First-principles data

When In2 Pd1(010) surface (space group Fddd) (film thickness 9.8 Å) is calculated with HSE06, the work function is 4.1 eV. When Co5 Fe1(010) surface (space group Cmmm) (film thickness 15.8 Å) is calculated with HSE06, the work function is 4.2 eV.